Within DD-r2SCAN + one-dimensional multiphonon theory with HSE06 coupling, the Ruᵢ defect in monoclinic hafnium oxide (total magnetic moment 1 μB for q = +3 and 2 μB for q = +2) (remark: a lower electronic state was found; the spin is unsure; the host also self-traps holes; the repulsion is overstated; depends on where the coupling is taken; such values missed their lab check badly, and real capture can be far faster) is found to have a direct non-radiative multiphonon capture cross-section for holes at room temperature, defect initially in charge state +2 of 1.3e-22 cm².
Within r2SCAN + one-dimensional multiphonon theory with HSE06 coupling, the Ta(Ga) defect in wurtzite gallium nitride (P6₃mc) (total magnetic moment 0 μB for q = +2 and 1 μB for q = +1) (remark: one charge would lose its carrier to a band; from an extrapolated curve; other routes probably dominate; such values missed their lab check badly, and real capture can be far faster) is found to have an electron capture cross section by direct multiphonon emission at room temperature for the defect in charge state +2 of 5.2e-18 cm².
The Ag(Si) defect in beta-silicon nitride (total magnetic moment 2 μB for q = -1 and 1 μB for q = -2) was studied in DD-r2SCAN + one-dimensional multiphonon theory with HSE06 coupling (remark: from an extrapolated curve; other routes probably dominate; such values missed their lab check badly, and real capture can be far faster), where its direct non-radiative multiphonon capture cross-section for holes at room temperature, defect initially in charge state -2 equals 2.5e-20 cm².
Within HSE06 + one-dimensional multiphonon theory, the Ga(Si)–V(C) center in 4H-silicon carbide (hk pair with h on the Si sublattice and k on the C sublattice, net magnetic moment 0 μB when the charge is +1 and 1 μB when it is 0) (remark: from an extrapolated curve; other routes probably dominate; such values missed their lab check badly, and real capture can be far faster) is found to have an electron capture cross section by direct multiphonon emission at room temperature for the defect in charge state +1 of 3e-18 cm², an electron capture cross section by direct multiphonon emission at 150 K for the defect in charge state +1 of 3.4e-18 cm², an electron capture cross section by direct multiphonon emission at 450 K for the defect in charge state +1 of 3.6e-18 cm², a nonradiative electron capture coefficient at room temperature, direct multiphonon emission, for a center initially in charge state +1 of 5.8e-11 cm³/s and an Eσ for electron capture near 300 K, initial charge state q = +1 of 0.01 eV.